Task: estimate the GFN1-xTB (tight binding) result for a Sb substitutional on Si in 3C-SiC (1 out of 27).
Answer: calculated max. energy gap near E_F 1.947 eV and calculated energy gap between occupied and unoccupied states 0.000 eV
When undoped SiC (3C, F-43m) is measured, the band gap is 2.23 eV (298 K, indirect).

Q: What does SevenNet-0 (machine-learned potential) give for the (110) surface of TiCrN2 in P4/mmm (4.2 Å film)?
A: The surface energy is 1.0 J/m².

Q: What does DFT (PBE) give for a neutral H interstitial in Fe in I4/mmm (32-atom cell, from the pure elements)?
A: The E_f is 0.2 eV.

Q: What does DFT (PBE) give for TaNbWRu9 in P3m1 (remark: doubtful: it includes the strain energy of another functional's geometry)?
A: The E_f is -0.1 eV/atom.